DFT results

According to r2SCAN, Sb on Si's site next to interstitial Cl in diamond cubic Si in Fd-3m (charge 0) (remark: such values missed their lab check; one k-point can split like atoms by about 0.3 eV; the frozen core may make Si's shifts 10 to 20% too large) has an initial-state chemical shift of the silicon 2p binding energy, referenced to the perfect lattice, for the atom with the higher value of 2 distinct kinds lying 4.6 Å from the centre of the defect of 0.13 eV, an initial-state ΔBE(Si 2p) vs. defect-free crystal (single atom at r = 5.9 Å from defect center) of -0.19 eV, an initial-state ΔBE(Si 2p) vs. defect-free crystal (single atom at r = 6.0 Å from defect center) of -0.21 eV, an initial-state ΔBE(Si 2p) vs. defect-free crystal (single atom at r = 6.1 Å from defect center) of -0.22 eV and an initial-state ΔBE(Si 2p) vs. defect-free crystal (single atom at r = 6.2 Å from defect center) of -0.15 eV.

At the r2SCAN level, Mg on Si's site next to S on O's site in alpha-quartz SiO2 in P3221 (charge -2) (remark: such values missed their lab check) shows an initial-state ΔBE(Si 2p) vs. defect-free crystal (single atom at r = 3.4 Å from defect center) of -2.48 eV, an initial-state ΔBE(O 1s) vs. defect-free crystal (single atom at r = 3.6 Å from defect center) of -1.69 eV, an initial-state Si 2p BE shift vs. pristine bulk (one atom at 3.7 Å from the defect center, lower-valued of 2 distinct environments there) of -2.43 eV, an initial-state chemical shift of the silicon 2p binding energy, referenced to the perfect lattice, for the atom with the higher value of 2 distinct kinds lying 3.7 Å from the centre of the defect of -1.41 eV, an initial-state O 1s BE shift vs. pristine bulk (one atom at 3.8 Å from the defect center, lower-valued of 2 distinct environments there) of -1.53 eV and an initial-state chemical shift of the oxygen 1s binding energy, referenced to the perfect lattice, for the atom with the higher value of 2 distinct kinds lying 3.8 Å from the centre of the defect of -1.33 eV.

According to r2SCAN, C$_{\mathrm{i}}$ in 4H-SiC (polytype 4H, defect charge -2, C position with 4-fold Si coordination at 1.89 Å) (remark: such values missed their lab check; the frozen core may make Si's shifts 10 to 20% too large) has an initial-state ΔBE(Si 2p) vs. defect-free crystal (single atom at r = 3.4 Å from defect center) of -0.55 eV.